Computed values

| compound | case | theory | remark | quadrupole coupling C_Q of ¹⁷O [MHz] | field-gradient asymmetry η |
|---|---|---|---|---|---|
| melt-quenched amorphous InGaZnO4 (quench rate 270 K/ps) | O atom (bonded to 2 In and 2 Zn; 2.97 Å from the defect) at an O vacancy holding two H (charge 0; as two H on metals; the missing O was bonded to 2 In and 1 Ga; nearest metals Ga at 1.8 Å, In at 2.3 Å, Zn at 2.8 Å, In at 2.9 Å and Zn at 3.5 Å) | r²SCAN | such values missed their lab check; a learned potential made the glass; includes a lasting rearrangement of the glass | -1.91 | 0.63 |